Simulation summary

| Compound | Space group | Case | Method | Remark | Result |
|---|---|---|---|---|---|
| breakdown of Si(CH3)2 already adsorbed on ruthenium (0001) into SiCH3* and CH3* | - | - | harmonic transition-state theory on RPBE//rev-vdW-DF2 | - | log10 of the forward rate coefficient in s⁻¹ at 200 °C 10.2; log10 of the forward rate coefficient in s⁻¹ at 300 °C 10.7; log10 of the forward rate coefficient in s⁻¹ at 400 °C 11.0; 300 °C reverse rate constant per site at unit coverages, log10(k/s⁻¹) 6.5 |
| the reaction Co(CH3C(CH2)CH3)(tmeda)Cl* → Co(tmeda)Cl* + CH3C(CH2)CH3* on Al/Co-terminated CoAl(110) | - | tmeda: tetramethylethylenediamine | harmonic transition-state theory on optB88-vdW//rev-vdW-DF2 | the same calculation in rev-vdW-DF2 missed its lab check on barriers; the barrier may be far too high, as the path may not begin at the reactant's lowest pose; no saddle, as the path falls straight to the products; further bonds break past the saddle | 300 °C reverse rate constant per site at unit coverages, log10(k/s⁻¹) 0.7 |
| α-quartz SiO2 | - | Al_Si-V_O associate, charge 0, spin 1/2, about C1 symmetry, nucleus: Al with 3 O at 1.67 to 1.69 Å, part of the defect, 3.09 Å from the atom with the most spin | HSE06 hybrid DFT | this charge is never the stable one; the isotropic part lacks core polarization | a_iso(²⁷Al) 56.9 MHz; ²⁷Al anisotropic hyperfine constant b (A∥ = a + 2b) 7.63 MHz |
| amorphous In-Ga-Zn oxide (In:Ga:Zn = 1:3:6) | - | Zn atom (neighbours O at 1.94, 1.96, 1.99 and 2.03 Å; H at 1.81 Å; nearest metal Zn at 2.84 Å; 1.81 Å from the defect) at interstitial H (charge 0; as H on metal; nearest metals Zn at 1.8 Å, Zn at 2.4 Å, Ga at 2.7 Å, Ga at 2.8 Å and In at 3.3 Å) | HSE06 on r²SCAN geometries | a learned potential made the glass; the structure isn't a minimum in HSE06; the isotropic part lacks core polarization; this form is never the stable one in HSE06 | zinc-67 isotropic hyperfine constant -45.3 MHz; ⁶⁷Zn hyperfine tensor eigenvalue closest to zero -32.4 MHz; intermediate-magnitude principal value of the ⁶⁷Zn hyperfine tensor -43.6 MHz; ⁶⁷Zn hyperfine principal value (largest in magnitude) -59.9 MHz |
| aqueous [Al(C3H2O4)2(H2O)2]⁻ | - | octahedral, singlet, ligand bound by 4 carboxyl O; ligand, in any protonation state: malonate | ωB97M-V/SMD//B3LYP-D4 with no outer waters | - | E(HOMO) -9.950 eV; energy of the lowest unoccupied molecular orbital (which may be diffuse) 0.644 eV; implicit-solvent free energy of solvation -376.5 kJ mol⁻¹; electric dipole moment μ (centre-of-mass origin) 14.89 D |
| W substituting for Ir at the Σ5 (310)[001] symmetric tilt grain boundary in IrAl with the CsCl structure | - | on the Ir site under the strongest compression, 1 solute/0.85 nm² | r2SCAN meta-GGA | not checked against measurements | impurity segregation energy with respect to a substitutional lattice site in bulk IrAl (negative if bound) 0.72 eV |
| gaseous Sn(NMe2)⁺ | - | cation of: (dimethylamido)tin | ωB97M-V//ωB97X-D3(BJ) | - | 2S+1 (ground state) 1 |
| Cl⁻ production by DEA to gas-phase BOCl2 with BOCl as the neutral fragment | - | - | CCSD(T)//ωB97X-D3(BJ) | not checked against measurements | thermodynamic threshold (T = 0 K) -2.56 eV |
| Ta3N5 | Cmcm | point defect Na_i | r²SCAN with HSE06 band edges | a lower state may be missing | most positive stable charge 1 e; lowest stable charge state q 0.00 e |
| polar orthorhombic (Pca21) ZrO2 with N on 3.12% of the anion sites and compensating vacancies on 1.56% of the O sites | - | (111) film at -2% biaxial strain, Zr32O61N2 cell, single domain, axis 1 the long one and 3 along the polarization as counted from fluorite | DFT-LDA | not checked against measurements | second-order elastic constant C11 426 GPa; second-order elastic constant C22 412 GPa; second-order elastic constant C33 394 GPa; second-order elastic constant C23 149 GPa; second-order elastic constant C13 153 GPa; second-order elastic constant C12 192 GPa |
| otherwise H-terminated Si(001)-(2×1) | - | reaction SiHCl3(g) → SiCl3* + H* (dissociative adsorption) at neighbouring atoms of two dimers in one row (bare Si and bare Si), 2.36 nm² slab cell | RPBE//r²SCAN+rVV10 | not checked against measurements | pre-reaction adsorption energy, negative when bound 0.19 eV; energy change on going from the separated reactants to the product -1.86 eV |
| OH-terminated amorphous InGaZnO4 (6.9 OH nm⁻²) | - | C atom (in C10H14InO4; bonded to H and 2 C; one of 2 alike) of the adsorbed product of the step O-H* + In(acac)3 → O-In(acac)2* + Hacac, 0.86 nm⁻² coverage | PBEsol ΔSCF on r²SCAN+rVV10 geometries | not checked against measurements; one small patch, and a learned potential made the glass; the surface is metastable, as it has a lower form; the product may have lower forms | core-level C 1s binding-energy shift (relative to C bonded to H and 2 C in gaseous In(acac)3) -0.65 eV |
| monoclinic (P21/c) ZrO2 with Si on 6.25% of the cation sites | - | clamped to the polar phase's (111) plane at 0% biaxial strain, in its own lowest orientation, one quasi-random Zr30Si2O64 cell | r2SCAN meta-GGA | not checked against measurements; the monoclinic phase is strongly distorted | energy above the polar Pca2_1 film 16.6 meV per formula unit |
| Mg-Ta co-doped wurtzite AlN with 25% Mg and 12.5% Ta on the cation sites | - | (0001) film, +3% biaxial strain, one Al30Mg12Ta6N48 SQS | DFT-LDA | not checked against measurements | static k value perpendicular to the c-axis at fixed strain 9.70; ε33^S (static) 15.23 |
| cyclo[CCH2CH2CHCHCH2CHCH]_ad + O_ad → cyclo[CCCH2CH2CHCHCH2CH]_ad + OH_ad on the (211) surface of Rh | - | - | RPBE//rev-vdW-DF2 | - | barrier height from the separately adsorbed reactants 1.59 eV |
| MoP | P-6m2 | freestanding [2-1-10]-oriented nanowire, 0.95 nm in diameter,, 16-atom Mo8P8 repeat unit | r2SCAN meta-GGA | - | fraction of bulk bonds broken in the ideal cut (bond cutoff 2.94 Å) 25 %; ratio of undercoordinated to total atoms Nuc/N_tot for the ideal bulk truncation 62 % |
| Si at the Σ3 (110) twist grain boundary in bcc Mo | - | substituting for Mo, 4.75 solute atoms per nm² | LAK + Landauer transport | the same calculation in r2SCAN missed its lab check on pure metals' clean boundaries; may not be converged | impurity-induced excess boundary resistance (resistance × area) 0.326 fΩ m²; resistance-area product 1.12 fΩ m²; electron reflection coefficient R (mean) 55.4 %; areal Landauer conductance 0.4956 ×10¹⁵ S/m² |
| amorphous 4:2:3 indium-gallium-zinc oxide | - | In atom (neighbours O at 2.09, 2.18, 2.22, 2.27 and 2.43 Å; H at 1.80 Å; nearest metal In at 3.08 Å; 1.8 Å from the defect) at an O vacancy holding two H (charge +2; as one H on metal and a hydroxyl; the missing O was bonded to 3 In; nearest metals In at 2.1 Å, In at 2.5 Å, Zn at 2.8 Å, In at 2.9 Å and Zn at 3.4 Å) | HSE06 ΔSCF on r²SCAN geometries | not checked against measurements; a learned potential made the glass; without the cell's charged background, about 0.2 eV higher per unit of positive charge | In 3d binding energy relative to the average for indium in the defect-free film 0.07 eV |
| solid Rh(C6H10)(C5H5) (C6H10 has SMILES C=CCCC=C) | - | molecular crystal, space group Pc, 2 formula units per primitive cell, hypothetical packing copied from the Co analogue, an ordered model of a disordered crystal | PBE0-D4//rev-vdW-DF2 | the same calculation in rev-vdW-DF2 missed its lab check on differences between like compounds | static-lattice sublimation energy 83.6 kJ mol⁻¹; molar enthalpy of sublimation at T = 298 K, taken as the electronic sublimation energy minus 2RT 78.6 kJ mol⁻¹; D4 dispersion correction to the static sublimation energy 89.9 kJ mol⁻¹ |
| monoclinic HfO2 | - | migration of the Pd interstitial, path: the lowest for long-range travel within one plane, charge +2 | DFT (PBEsol) | not checked against measurements | lowest principal value of the migration dipole tensor, P_saddle − ⟨P_ground⟩ with the ground state averaged over its orientations (positive when it dilates the lattice) -3.0 eV; middle principal value of the elastic dipole difference between the transition state and the orientational average of the ground state, positive for expansion 11.3 eV; largest eigenvalue of ΔPij = Pij(saddle) − ⟨Pij(ground state)⟩ averaged over orientations (positive for lattice expansion) 31.0 eV |
| (Ta + N)-doped rutile TiO2 (16-f.u. cell, 1 Ti replaced with Ta, 1 O replaced with N) | - | lowest-energy configuration found, relaxed at zero stress, space group Cm, ideal rutile axes a ≤ b, single domain, clamped, 0 K | DFT-LDA | the same calculation in r2SCAN+rVV10 missed its lab check; functionals disagree over twofold along one direction; functionals disagree on how polar it is; the cell is polar, so this may be a frozen ferroelectric's response; undoped rutile TiO2 comes out much too soft | orientationally averaged static dielectric constant 253; static k-value in the a direction 220; total (electronic + ionic) dielectric constant along b 220; static permittivity parallel to the c axis 319 |
| isolated neutral K–Ba atom pair | - | collision: head-on, energy: CM frame, electronic state: lowest found | scalar-relativistic Hartree-Fock | not checked against measurements | minimum interatomic separation R_min in a collision at 1 eV 3.156 Å; minimum interatomic separation R_min in a collision at 3 eV 2.533 Å; minimum interatomic separation R_min in a collision at 10 eV 2.015 Å; minimum interatomic separation R_min in a collision at 30 eV 1.602 Å; minimum interatomic separation R_min in a collision at 100 eV 1.201 Å; minimum interatomic separation R_min in a collision at 300 eV 0.888 Å |
| decomposition of the MoH adsorbate to Mo and H adatoms on silicon-terminated tetragonal MoSi2(112) | - | - | RPBE//rev-vdW-DF2 | this method puts whole depositions too far uphill | reaction energy with each species adsorbed separately -0.16 eV |
| polar orthorhombic (Pca21) ZrO2 with Ce on 12.5% of the cation sites | - | (111) film at 0% biaxial strain, one quasi-random Zr28Ce4O64 cell | r2SCAN meta-GGA | not checked against measurements | lattice parameter a 5.320 Å; b-axis lattice parameter 5.127 Å; c-axis length 5.160 Å |